DFT results

## ordered In$_{0.75}$Al$_{0.25}$P$_{0.75}$Sb$_{0.25}$ (space group Pmm2, orthorhombic)
HSE06 hybrid DFT results
calculated direct gap E$_{g}$,dir: 1.202 eV

## CsKYInCl$_{6}$ (space group R3, rhombohedral)
PBE0 results
calculated direct gap E$_{g}$,dir: 5.090 eV

## CsLaIn2Br6 (space group R3)
GW (G0W0@r²SCAN) results
calculated direct gap E$_{g}$,dir: 5.333 eV

## ordered MgTe$_{0.25}$Se$_{0.75}$ (space group Pm$\bar{3}$m, cubic), under biaxial strain of -1% in the (111) plane
HSE06 hybrid DFT results
calculated direct gap E$_{g}$,dir: 1.975 eV
strain energy per atom: 1.826 meV per atom
mean in-plane stress σ$_{∥}$ (positive = tensile): -1.353 GPa

## mercury bromide (HgBr$_{2}$) (space group P3m1, trigonal), constrained to the CdBr$_{2}$ lattice
rVV10 results
calculated direct gap E$_{g}$,dir: 1.260 eV
measured: unstrained HgBr2 (Cmc21): band gap = 3.5 eV

## Cu2CdSnSTe3 (space group Cm), at 1.5 GPa
HISS+SOC results
calculated direct gap E$_{g}$,dir: 1.111 eV

## trigonal Cd3SSeTe (space group P3m1, no. 156)
B1WC results
calculated direct gap E$_{g}$,dir: 0.861 eV

## YTeBr (space group Pmmn), -1% biaxial strain in the (001) plane
r²SCAN+D3(BJ) results
calculated direct gap E$_{g}$,dir: 1.651 eV

## Fr$_{2}$NbSeI$_{5}$ (space group I4mm, tetragonal), constrained to the Fr$_{2}$NbSeBr$_{5}$ lattice
r²SCAN+D3(BJ)-ATM results
calculated direct gap E$_{g}$,dir: 0.585 eV

## ordered Mg$_{0.75}$Hg$_{0.25}$S (space group P$\bar{4}$3m, cubic), at p = 1 GPa
DD-RSH-CAM results
calculated direct gap E$_{g}$,dir: 3.633 eV

## zinc platinum oxide (Zn$_{2}$PtO$_{4}$) (space group Cmmm, orthorhombic)
DFT (PBEsol) results
calculated direct gap E$_{g}$,dir: 1.143 eV

## Li$_{2}$ZnGeSe$_{4}$ (space group I$\bar{4}$2m, tetragonal)
HSE06 hybrid DFT results
calculated direct gap E$_{g}$,dir: 2.283 eV
measured: Li2ZnGeSe4 (monoclinic, Pc): band gap = 2.5 eV (approximate value)